We ran r2SCAN meta-GGA on SnAu4Ag5 (P-1) and found that its volume is 18 Å³ per atom.